Q: What does r2SCAN+rVV10 give for an inhibitor layer of chlorotrimethylsilane (bound by SiMe3Cl → SiC3H9* + Cl*) on bare TiN(100) (1.78 nm² cell, 0.6 molecules per nm²) (remark: its electronic state is in doubt)?
A: The mean length of the Si-Ti bonds to the surface is 2.63 Å, the mean Bader charge of a molecule's largest adsorbed fragment is -0.41 e and the change in the cell's dipole moment from the uninhibited surface (positive if its positive end points outward) is -0.88 e Å.

Task: estimate the r2SCAN result for an extra Al atom in porous organosilicate glass (SiCOH) with two methyl groups to three Si (net charge +1, mean of per-cell minimum-energy sites) (remark: the glass is a bond-switching model).
Answer: Bader charge of Al 2.42 e and net spin moment 0 μB

Task: estimate the RPBE-D3//r2SCAN+rVV10 result for pyridine adsorbed on amorphous SiO2 with 4.1 OH per nm² (not dissociated, surface concentration 0.69E14 cm-2) (remark: the same calculation in r2SCAN+rVV10 missed its lab check; one small patch, and a learned potential made the glass; the surface is metastable, as it has a lower form).
Answer: adsorption energy (negative if bound) -1.18 eV

Q: What does r2SCAN+rVV10 give for a freestanding MoS2 monolayer with adsorbed MoCl5 (not dissociated, surface concentration 0.72E14 cm-2)?
A: The shortest nonbonded distance from adsorbate Cl to surface S is 3.48 Å and the largest change in Mo-Cl bond length on adsorption is 0.014 Å.

Q: What does transition-state theory with Eckart tunneling on ωB97M-V//ωB97X-D3(BJ) give for the homogeneous gas-phase protolytic reaction between Al(C2H5)3 and N2H4 producing Al(NH2NH)(C2H5)2 and C2H6 (remark: this method missed its lab check on rates)?
A: The log10 of the rate constant in cm³ molecule⁻¹ s⁻¹ (100 °C, high-pressure limit) is -16.6, the log10 of the rate constant in cm³ molecule⁻¹ s⁻¹ (200 °C, high-pressure limit) is -16.2, the log10 of the rate constant in cm³ molecule⁻¹ s⁻¹ (300 °C, high-pressure limit) is -15.9 and the log10 of the rate constant in cm³ molecule⁻¹ s⁻¹ (400 °C, high-pressure limit) is -15.6.

Task: estimate the r2SCAN+rVV10 result for the reaction Ga-O + H2 → Ga-H + H-O of one molecule with one Ga-O bond in glassy InGaZnO4 (at one 2.11 Å bond picked as typical, with the attacked Ga bonded to 5 O, and the leaving O to 1 Zn, 2 In and 1 Ga at angles of 98°, 110° and 139° to the bond) (remark: barely checked against measurements; a learned potential made the glass; other bonds change too; probably about 0.2 eV too low, to judge by coupled cluster on molecules; the search is unsure in glasses with a metal; reducing the cations instead may be far more favourable).
Answer: transition-state energy (relative to the free gas and the empty glass) 2.18 eV and activation barrier (from the molecule's lowest state beside the bond) 1.85 eV

Q: What does r2SCAN give for polar orthorhombic Hf0.5Zr0.5O2 (space group 29) with cation-site Bi at 12.5% and compensating O vacancies on 3.12% of the O sublattice (zero stress, single Hf14Zr14Bi4O62 SQS, single domain, axis 1 ∥ long axis, axis 3 ∥ P (fluorite reference)) (remark: not checked against measurements)?
A: The piezoelectric constant e33 is -1.54 C/m², the piezoelectric constant e31 is -2.05 C/m², the piezoelectric constant e32 is -1.74 C/m², the piezoelectric constant e15 is -0.47 C/m² and the piezoelectric constant e24 is 0.62 C/m².

Task: estimate the ωB97X-D3(BJ) result for gaseous PtCl2(CO)2⁺ (doublet, cation of: dicarbonyldichloroplatinum).
Answer: Hirshfeld charge on the Pt atom 0.51 e, Hirshfeld charge on each Cl atom -0.01 e, Hirshfeld charge on each carbonyl ligand 0.26 e, Hirshfeld spin population on the Pt atom 0.44, Hirshfeld spin population on each Cl atom 0.29 and Hirshfeld spin population on each carbonyl ligand -0.01

Q: What does r2SCAN on HSE06 geometries give for a substitutional N impurity at the O site (NO) in theta-aluminum(III) oxide in C2/m (charge +2, spin 1/2, on the O site with 3 Al at a mean 1.83 Å, about C1 symmetry, nucleus: O with 3 Al at 1.76 to 1.87 Å, 2.56 Å from the atom with the most spin) (remark: in a test radical the isotropic part was over 25% off the all-electron value)?
A: The isotropic ¹⁷O hyperfine coupling a is -8.79 MHz and the axial ¹⁷O hyperfine coupling b (A∥ = a + 2b) is -5.25 MHz.

Task: estimate the rev-vdW-DF2//r2SCAN+rVV10 result for the reaction N-H* + Hf(NMe2)4 → N-Hf(NMe2)3* + HNMe2 (Hf(NMe2)4 = tetrakis(dimethylamido)hafnium) at a full inhibitor layer of (dimethylamino)trimethylsilane (bound by SiMe3(NMe2) + H* → SiC3H9* + C2H7N; 2.0 per nm²), less one molecule per cell, on β-Si3N4(0001) with 6.0 OH and 6.0 NH per nm² (1.50 nm² cell) (remark: not checked against measurements; an unconfirmed saddle; other bonds change too; the slab has a lower form).
Answer: transition-state energy (relative to the separated reactants) 0.22 eV, activation barrier (from the adsorbed state) 1.30 eV and shift of the transition-state energy by the inhibitor (inhibited less uninhibited surface, each at its best site) 0.37 eV

Task: estimate the r2SCAN result for a C–H defect pair (C(N)–H(i)) in aluminium nitride (ground-state structure at each charge state q) (remark: not checked against measurements).
Answer: relaxation volume (charge +1, Fermi level at the valence band top) 5.6 Å³, relaxation volume (charge +1, Fermi level at the conduction band bottom) 12.3 Å³, slope of the formation energy with tensile biaxial strain in the (001) plane (charge +1, Fermi level at the valence band top) -59 meV/%, slope of the formation energy with tensile strain under uniaxial stress along [100] (charge +1, Fermi level at the valence band top, minimum over orientations) -55 meV/% and slope of the formation energy with tensile strain under uniaxial stress along [100] (charge +1, Fermi level at the valence band top, maximum over orientations) -4 meV/%

Task: estimate the optB88-vdW//rev-vdW-DF2 result for the reaction Mo((CH3)3CN)2(N(CH3)2)2* → Mo((CH3)3CN)(N(CH3)2)2* + (CH3)3CN* on Si-terminated hexagonal MoSi2(10-11) (remark: this method puts whole depositions too far uphill).
Answer: reaction energy (each species adsorbed separately) -1.40 eV

Q: What does transition-state theory on r2SCAN+rVV10 give for the reaction Cl* + H* → HCl(g) (recombinative desorption; both atoms leave one Si atom) with both atoms from the first of two neighbouring top atoms that aren't dimerised (SiH-Cl and SiH-H) on otherwise H-terminated Si(001)-(2×1) (2.36 nm² surface cell) (remark: this method missed its lab check on barriers)?
A: The log10 of the rate constant of crossing the barrier in s⁻¹ (400 °C) is -5.7, the log10 of the rate constant of crossing the barrier in s⁻¹ (600 °C) is -1.2, the log10 of the rate constant of crossing the barrier in s⁻¹ (800 °C) is 1.6 and the log10 of the rate constant of crossing the barrier in s⁻¹ (1000 °C) is 3.6.

Q: What does harmonic transition-state theory on RPBE//rev-vdW-DF2 give for the surface reaction Si2H6* + Cl* → SiH3SiH2* + HCl* on the Ru/Si-terminated (110) surface of CsCl-type RuSi (remark: a bond is so stretched that an adsorbate may be little more than its pieces)?
A: The log10 of the backward rate constant in s⁻¹ (300 °C, per site at unit coverages) is 12.2.

Q: What does r2SCAN give for Cu_Al at the (112)[1-10] symmetric tilt grain boundary in θ-CuAl2 (antisite coverage of 1 atom per 0.83 nm²) (remark: not checked against measurements)?
A: The segregation energy from a substitutional site in bulk CuAl2 (negative if bound) (most stable site) is -0.73 eV.

Q: What does B2GP-PLYP-D3(BJ)//ωB97X-D3(BJ) give for F⁺ ejection from gaseous CF2=CH under electron impact (products: C2HF + F⁺ + 2 e⁻) (parent molecule: 2,2-difluorovinyl radical) (remark: not checked against measurements)?
A: The thermochemical threshold energy at 0 K is 19.98 eV.

Q: What does PBEsol on HSE06 geometries give for the model's 7 Al atoms bonded to three O and one N in the amorphous Al2O3 in a stack of Al2O3/GaN(0001) (remark: atoms' shifts narrowly missed their lab check; one small model of the interface; the glass has partly ordered; the frozen core made Al's shifts 12% off in test molecules)?
A: The mean initial-state Al 2p binding-energy shift (relative to the mean line inside the amorphous Al2O3) is 0.04 eV, the lowest initial-state Al 2p binding-energy shift (relative to the mean line inside the amorphous Al2O3) is -0.13 eV and the highest initial-state Al 2p binding-energy shift (relative to the mean line inside the amorphous Al2O3) is 0.21 eV.

Task: estimate the PBEsol ΔSCF on r2SCAN+rVV10 geometries result for a Ru atom (in C8H8O2Ru; bonded to 6 C, and to 3 Cu of the surface) of reacted tricarbonyl(1,3-cyclohexadiene)ruthenium (split into C8H8O2Ru (on Cu) and CO (on Cu)) on bare Cu(111) (coverage 1.14 per nm²) (remark: not checked against measurements; other products may be lower; less sure for a transition metal in a compound).
Answer: core-level Ru 3d5/2 binding-energy shift (relative to Ru bonded to 7 C in gaseous Ru(chd)(CO)3, after adding the adsorbate-free surface's work function) -1.92 eV

Q: What does ωB97M-V//ωB97X-D3(BJ) give for the gas-phase dissociative ionization e⁻ + ScCp → Sc⁺ + Cp + 2 e⁻ (remark: not checked against measurements)?
A: The thermochemical threshold energy at 0 K is 9.89 eV.

Q: What does r2SCAN on HSE06 geometries give for an oxygen–strontium divacancy (VO–VSr) in tetragonal strontium titanium trioxide (charge +1, spin 1/2, on the O site with 4 Sr and 2 Ti at a mean 2.49 Å, about C1 symmetry, nucleus: O with 2 Ti at 1.86 to 1.95 Å and 3 Sr at 2.76 to 2.84 Å, 2.68 Å from the atom with the most spin) (remark: this charge is never the stable one; some of the distortion may be the host's own; in a test radical the isotropic part was over 25% off the all-electron value)?
A: The isotropic ¹⁷O hyperfine coupling a is -3.07 MHz and the axial ¹⁷O hyperfine coupling b (A∥ = a + 2b) is -3.90 MHz.

Q: What does rev-vdW-DF2 give for the band of the Hf-O stretch of OH bonded to Hf (mixed with the torsion of OH bonded to Hf; one mode per cell) at the reacting site after the step (O)2HfCl2* + H2O → (O)2HfCl(OH)* + HCl (earlier: HfCl4 binds at O-H and loses Cl as HCl, then the grafted group loses Cl as HCl to another O-H) on hydroxyl-terminated monoclinic HfO2(-111) with 2.3 terminal and 2.3 bridged OH per nm² (cell area 1.3 nm²) (remark: not checked against measurements; the product may have lower forms)?
A: The infrared intensity (per cell, field normal to the surface) is 1.4 km/mol.

Task: estimate the r2SCAN+rVV10//rev-vdW-DF2 result for the reaction Ru(acac)3* → Ru(CH3C(O)CHC(CH2)O)(acac)2* + H* on Ru(10-11) (acac: acetylacetonate) (remark: the same calculation in rev-vdW-DF2 missed its lab check; the barrier may be far too high, as the path may not begin at the reactant's lowest pose).
Answer: energy of the transition state relative to the gas-phase reactant -5.86 eV

Task: estimate the LAK on r2SCAN geometries result for an In atom (bonded to 6 O; 3.38 Å from the defect) at interstitial H (charge -1; as H on metal; nearest metals Zn at 1.6 Å, In at 1.8 Å, In at 3.2 Å, In at 3.4 Å and Ga at 3.5 Å) in amorphous In-Ga-Zn oxide (In:Ga:Zn = 2:1:1) (remark: such values missed their lab check, which had only other elements; a learned potential made the glass; usually not the lowest form at this charge; includes a lasting rearrangement of the glass; the sign means little, as η is near 1).
Answer: quadrupole coupling C_Q of ¹¹⁵In 209 MHz

Q: What does rev-vdW-DF2 give for the reaction MoCp(CO)(NO)* → MoCp(CO)* + NO* on Mo(111) (remark: this method puts whole depositions too far uphill)?
A: The reaction energy (each species adsorbed separately) is 0.00 eV.

Q: What does r2SCAN give for a Zn atom (bonded to 3 O; to 4 O without the defect; 2.49 Å from the defect) at an O vacancy (charge 0; the missing O was bonded to 4 Zn; nearest metals Zn at 1.4 Å, Zn at 1.7 Å, Zn at 2.1 Å, Zn at 2.5 Å and Zn at 3.6 Å) in amorphous In-Zn oxide (In:Zn = 1:5) (remark: not checked against measurements; a learned potential made the glass; with the core hole its sign may differ)?
A: The initial-state Zn 1s binding-energy shift (relative to its element's mean in the defect-free film) is 1.07 eV and the initial-state Zn 1s binding-energy shift (relative to the same atom without the defect) is 0.65 eV.

Task: estimate the RPBE ΔSCF on r2SCAN+rVV10 geometries result for a surface Co atom (bonded to 9 Co, and to As of the adsorbate; level with the adsorbate-free surface's top heavy atom; one of 2 alike) beside reacted AsH3 (split into As (on Co) and 3 × H (on Co)) on clean Co(0001) (adsorbed at an areal density of 1.19/nm²) (remark: its lab check passed, but had no case like this; its calibration, in a metal, may not carry over; other products may be lower; about the mean of a spin-split line).
Answer: core-level Co 2p3/2 binding energy (from the Fermi level, calibrated to one measured line) 778.22 eV

Q: What does r2SCAN+rVV10+SOC give for substitutional defect Cl_S in an unsupported 1T-HfS2 sheet one monolayer thick (remark: a shallow level, mostly set by the cell's size; depends on the cell's size; such values missed their lab check)?
A: The transition level above valence band (+1/0) is 1.33 eV, the transition level below conduction band (+1/0) is 0.23 eV and the transition level relative to the vacuum level (+1/0) is -5.31 eV.

Task: estimate the r2SCAN+rVV10 result for a freestanding (001)-oriented monoclinic Hf0.5Zr0.5O2 (P21/c) thin film with a thickness of 2 cation layers (plane-by-plane Hf/Zr ordering, uncovered surfaces) (remark: not checked against measurements; it may have no barrier to the lower form; only metastable).
Answer: mean bond length of O bound to 2 cations (at the face with the lower vacuum level) 2.01 Å, mean Bader charge of O bound to 2 cations (at the face with the lower vacuum level) -1.23 e, mean bond length of O bound to 3 cations (at the face with the lower vacuum level) 2.15 Å, mean Bader charge of O bound to 3 cations (at the face with the lower vacuum level) -1.34 e, mean bond length of O bound to 4 cations (at the face with the lower vacuum level) 2.21 Å and mean Bader charge of O bound to 4 cations (at the face with the lower vacuum level) -1.35 e

Q: What does PBEsol on HSE06 geometries give for a substitutional B impurity at the Ga site (BGa) in gallium mononitride (charge +1, spin 1/2, about C3v symmetry, nucleus: Ga with 4 N at 1.95 Å, 4.35 Å from the atom with the most spin, mean of 6 alike) (remark: the isotropic part lacks core polarization)?
A: The isotropic ⁶⁹Ga hyperfine coupling a is -7.79 MHz and the axial ⁶⁹Ga hyperfine coupling b (A∥ = a + 2b) is 1.03 MHz.

Q: What does r2SCAN give for an In atom (bonded to 4 O at 2.04 to 2.13 Å) in amorphous multicomponent oxide with In, Ga and Zn cations in a mole ratio of 4:1:1 (defect-free, melt-quenched sample 1) (remark: such values missed their lab check, which had only other elements; a learned potential made the glass)?
A: The quadrupole coupling C_Q of ¹¹⁵In is -256 MHz and the field-gradient asymmetry η is 0.79.

Q: What does PBEsol ΔSCF on r2SCAN geometries give for a substitutional Si impurity at the Ge site (SiGe) in rutile germanium(IV) oxide in P42/mnm (charge 0, atom: Ge with 6 O at 1.89 to 1.90 Å, 2.8 Å from the defect) (remark: such values missed their lab check)?
A: The core-level Ge 2p binding-energy shift (relative to the perfect crystal) is 0.05 eV.

Task: estimate the harmonic transition-state theory on rev-vdW-DF2 result for the reaction BN* → B* + N* on Rh(111) (remark: this method missed its lab check on barriers).
Answer: log10 of the forward rate constant in s⁻¹ (200 °C) 0.8, log10 of the forward rate constant in s⁻¹ (300 °C) 2.9, log10 of the forward rate constant in s⁻¹ (400 °C) 4.4 and log10 of the backward rate constant in s⁻¹ (300 °C, per site at unit coverages) 1.1